First-principles data

Q: What does r²SCAN give for tetragonal InGa₂Ge₂ (#139)?
A: The L* is 88, the color coordinate a* is -1, the CIELAB b* is -1 and the chroma C* is 1.

Task: estimate the r²SCAN+U result for YCr(PO4)2 (P-3m1).
Answer: hole effective mass mh* in the (001) plane 4.7 m_0

Q: What does r²SCAN give for tetragonal ScZr₂Sn (#123)?
A: The unscreened free-electron (Drude) plasma energy is 3.41 eV, the lowest bare plasma energy over all polarisations is 3.31 eV, the lowest plasmon energy is 15.50 eV, the −ε′/ε″ (633 nm) is 0.25, the total solar absorptance of an opaque surface is 39 % and the T_lum (film thickness 10 nm) is 30 %.

Task: estimate the r²SCAN result for RbYTe2O8 (C2/c).
Answer: calculated Eg^dir (with SOC) 2.80 eV